tetragonal FrCuF3 [I4/mcm] by r2SCAN meta-GGA -> lattice constant a 6.630 Å, lattice constant c 7.883 Å
rocksalt TaC [Fm-3m], Ru_Ta center, 1 out of 16 by HSEsol -> density of states within about 0.4 eV of the Fermi level 0.257 states/eV per atom
tetragonal BaNiGa3 (100) surface [I4mm], film thickness 6.6 Å by HSE06 hybrid DFT -> work function 3.27 eV
CaMg14Zr [P4/mmm], neutral O interstitial, 32-atom cell, from the pure elements by GGA-PBEsol -> formation energy -4.42 eV
monoclinic Y3BiTe2 [C2/m] by HSE06 hybrid DFT -> density of states within about 0.4 eV of the Fermi level 0.383 states/eV per atom
monoclinic Cs4RhO4 [C2/m], N_O center, 1 out of 16 by DFT-LDA -> calculated gap between filled and empty levels 0.152 eV
tetragonal K2NaLiTe2 [P-4m2], Li_Na^{0} center, 48-atom cell, chemical potentials of the pure elements by PET-MAD-S 1.6 (machine-learned potential) -> formation energy -0.24 eV
monoclinic Y2PdGa [P21/m], Va_Pd^{0} center, 32-atom cell, chemical potentials of the pure elements by HSE06 hybrid DFT (remark: doubtful: it includes the strain energy of another functional's geometry) -> formation energy 2.69 eV
In3AsSSe2 [Pmn21], (100) surface, 10.3 Å film by r2SCAN meta-GGA -> calculated band gap 1.28 eV
monoclinic Sr2H3B5O11 [C2], Va_H^{0} center (1-fold site), 42-atom supercell by HSE06 hybrid DFT -> calculated widest gap near the Fermi level 3.765 eV, calculated gap between filled and empty levels 3.765 eV, net spin moment of the cell 1 μB, largest spin moment on one atom 0.686 μB
blue gold (AuIn2), Hf_In center, 3.12% Hf doping by r2SCAN meta-GGA -> lattice constant a 6.566 Å, mean distance from the doped site to its 4 nearest neighbours 2.760 Å, change in volume per atom -0.450 %
orthorhombic Ag3CuIn [Pnma] by vdW-DF2 (remark: doubtful: it includes the strain energy of another functional's geometry) -> formation energy 0.17 eV/atom
hexagonal NbSe2 [P63/mmc], Pt_Nb center (site 2 of 2), 1 out of 16 by HSE06+D3(BJ) (remark: doubtful: the cells may differ in a second way, such as a distortion that only some of them made, so their differences needn't come from the stated change) -> substitution energy 2.21 eV
triclinic Cs4Se2Te3S [P1] by MACE-MPA-0 (machine-learned potential) -> formation energy -0.80 eV/atom
Mg2LaPt2 [I4/mmm], (100) surface, 4.1 Å film by GGA-PBEsol -> work function 3.50 eV
tetragonal Zr2CoPt3Si4 [P-4m2], Va_Zr^{0} center, 40-atom supercell by AM05 -> density of states within about 0.4 eV of the Fermi level 0.360 states/eV per atom, largest spin moment on one atom 0.001 μB